Calculated properties

With G₀W₀@r2SCAN (with r2SCAN's spin-orbit coupling added), we obtain for AgZn2AlS4 (space group I-42m) a computed direct QP gap (G₀W₀+SOC) of 3.39 eV and a computed G0W0+SOC direct–fundamental gap difference of 0.00 eV.
Calculations on BiMgS2Br (space group C2/m) with G₀W₀@r2SCAN (with r2SCAN's spin-orbit coupling added) yield a computed direct QP gap (G₀W₀+SOC) of 3.01 eV and a computed G0W0+SOC direct–fundamental gap difference of 0.04 eV.